Computed values

- Ba₂O₈SrV₂ in #166, neutral vanadium-site vacancy, 26-atom supercell: LDA+U (remark: doubtful: the cell's symmetry or starting geometry may have kept it from a lower structure) M_tot per cell 1 μB, largest single-site spin moment (m_max) 0.307 μB
- Bi3SbSeTe5 in Cm, neutral Bi vacancy (site 2 of 3), 30-atom cell: r2SCAN+D3(BJ) (remark: doubtful: the moment doesn't fit the electron count, so bands are partly filled on this k-mesh) M_tot per cell 1.272 μB, largest single-site spin moment (m_max) 0.193 μB
- CaF2 in Fm-3m, Hf substituting for Ca, 1 in 8: LDA+U M_tot per cell 1.926 μB, largest single-site spin moment (m_max) 1.126 μB
- AcIO₂Sr in #107, substitutional sulfur on the iodine site, 1 out of 5: PBEsol M_tot per cell 1 μB, largest single-site spin moment (m_max) 0.360 μB